At the r²SCAN with semicore states level, an O atom (bonded to 2 In, 1 Ga and 1 Zn at 2.04 to 2.16 Å) in a-InGaZnO4 obtained at a quenching rate of 270 K ps⁻¹ (defect-free, melt-quenched sample 1) (remark: such values missed their lab check; a learned potential made the glass) shows a nuclear quadrupole coupling constant C_Q of ¹⁷O of -1.82 MHz.